Formula	Symmetry	Method	Result
rhombohedral SbAs3	R-3m, no. 166	r2SCAN+rVV10	electrons per atom (filled shells, Sb 5s) 1.8; band centre from the Fermi level (filled shells, Sb 5s) -9.45 eV; electrons per atom (filled shells, Sb 5p) 2.9; band centre from the Fermi level (filled shells, Sb 5p) -4.00 eV; electrons per atom (filled shells, As 4s) 1.8; band centre from the Fermi level (filled shells, As 4s) -11.28 eV
tetragonal Ba4PtAs	I4/mcm, no. 140	r²SCAN	electrons per atom (filled shells, Ba 5p) 6.0; band centre from the Fermi level (filled shells, Ba 5p) -14.37 eV; electrons per atom (filled shells, Pt 5d) 9.5; band centre from the Fermi level (filled shells, Pt 5d) -2.89 eV; electrons per atom (filled shells, As 4s) 1.8; band centre from the Fermi level (filled shells, As 4s) -10.05 eV
triclinic C14H8S4	P-1, no. 2	r2SCAN+rVV10	electrons per atom (filled shells, C 2p) 3.1; electrons per atom (filled shells, H 1s) 0.7; band centre from the valence band top (filled shells, H 1s) -7.14 eV; electrons per atom (filled shells, S 3p) 3.9; band centre from the valence band top (filled shells, S 3p) -4.81 eV
orthorhombic Ta2NbW3Mo6	Immm, no. 71	r²SCAN	electrons per atom (filled shells, Ta 5d) 3.9; band centre from the Fermi level (filled shells, Ta 5d) -2.47 eV; electrons per atom (filled shells, Nb 4d) 4.2; band centre from the Fermi level (filled shells, Nb 4d) -2.45 eV; electrons per atom (filled shells, W 5d) 4.8; band centre from the Fermi level (filled shells, W 5d) -2.67 eV
hexagonal BaRh3In2	P6/mmm, no. 191	r²SCAN	electrons per atom (filled shells, In 5p) 2.1; band centre from the Fermi level (filled shells, In 5p) -2.86 eV
BaRhPtSn2	P4/nmm	r²SCAN	electrons per atom (filled shells, Ba 5p) 6.0; band centre from the Fermi level (filled shells, Ba 5p) -13.38 eV; electrons per atom (filled shells, Rh 4d) 8.6; band centre from the Fermi level (filled shells, Rh 4d) -2.33 eV; electrons per atom (filled shells, Pt 5d) 9.1; band centre from the Fermi level (filled shells, Pt 5d) -3.32 eV
hexagonal CaAu3Ga2	P63/mmc, no. 194	r²SCAN	electrons per atom (filled shells, Au 5d) 9.6; band centre from the Fermi level (filled shells, Au 5d) -5.08 eV; electrons per atom (filled shells, Ga 4s) 1.5; band centre from the Fermi level (filled shells, Ga 4s) -6.48 eV; electrons per atom (filled shells, Ga 4p) 2.5; band centre from the Fermi level (filled shells, Ga 4p) -3.57 eV
orthorhombic La5Y3O12	I212121, no. 24	r²SCAN	electrons per atom (filled shells, O 2p) 4.8; band centre from the valence band top (filled shells, O 2p) -1.33 eV
hexagonal ZrPd2Zn3	P6/mmm, no. 191	r²SCAN	electrons per atom (filled shells, Zr 4d) 3.1; band centre from the Fermi level (filled shells, Zr 4d) -1.93 eV; electrons per atom (filled shells, Pd 4d) 9.4; band centre from the Fermi level (filled shells, Pd 4d) -3.51 eV; electrons per atom (filled shells, Zn 3d) 10; band centre from the Fermi level (filled shells, Zn 3d) -7.45 eV
MnCu6Ge2	C2/m	r²SCAN	electrons per atom (filled shells, Mn 3d) 5.6; band centre from the Fermi level (filled shells, Mn 3d) -3.18 eV; electrons per atom (filled shells, Cu 3d) 9.7; band centre from the Fermi level (filled shells, Cu 3d) -3.27 eV; electrons per atom (filled shells, Ge 4s) 1.6; band centre from the Fermi level (filled shells, Ge 4s) -8.89 eV
orthorhombic KAuCO3	Ibca, no. 73	r²SCAN	electrons per atom (filled shells, O 2p) 4.8; band centre from the valence band top (filled shells, O 2p) -5.11 eV
Cu3TaTe3S	R3m	r2SCAN+rVV10	electrons per atom (filled shells, Cu 3d) 9.7; band centre from the valence band top (filled shells, Cu 3d) -2.65 eV; electrons per atom (filled shells, Ta 5d) 4.1; band centre from the valence band top (filled shells, Ta 5d) -3.15 eV; electrons per atom (filled shells, Te 5s) 1.8; band centre from the valence band top (filled shells, Te 5s) -11.49 eV
monoclinic CsAgMn2Cl6	C2/c, no. 15	r2SCAN+U+rVV10	electrons per atom (filled shells, Cl 3p) 5.7; band centre from the valence band top (filled shells, Cl 3p) -2.66 eV
hexagonal Mo4AlGeC2	P-6m2, no. 187	r²SCAN	electrons per atom (filled shells, Ge 4p) 2.7; band centre from the Fermi level (filled shells, Ge 4p) -4.11 eV; electrons per atom (filled shells, C 2p) 3.1; band centre from the Fermi level (filled shells, C 2p) -5.80 eV
orthorhombic SrCaAu2In4	Amm2, no. 38	r²SCAN	electrons per atom (filled shells, Au 5d) 9.6; band centre from the Fermi level (filled shells, Au 5d) -5.03 eV; electrons per atom (filled shells, In 5s) 1.3; band centre from the Fermi level (filled shells, In 5s) -5.65 eV; electrons per atom (filled shells, In 5p) 2.5; band centre from the Fermi level (filled shells, In 5p) -2.77 eV
orthorhombic Sr2Cu3Zn	Fmmm, no. 69	r²SCAN	electrons per atom (filled shells, Cu 3d) 9.9; band centre from the Fermi level (filled shells, Cu 3d) -2.95 eV; electrons per atom (filled shells, Zn 3d) 10; band centre from the Fermi level (filled shells, Zn 3d) -7.54 eV